DFT results

crystal & system & theory & remark & Arrhenius activation energy of desorption of the gaseous product (250 °C) [eV] & log10 of the rate constant of desorption of the gaseous product in s⁻¹ (250 °C) \\
\hline
amorphous SiO$_2$ surface with an OH density of 4.1 nm⁻² & reaction OH* + OctSH → C8H17S* + H2O (OctSH = 1-octanethiol), lateral cell area 2.90 nm², under 10 Pa of gas & transition-state theory on ωB97M-V//r2SCAN+rVV10 & not checked against measurements; one patch of a glass that a learned potential made; the slab has a lower form & 0.41 & 11.5 \\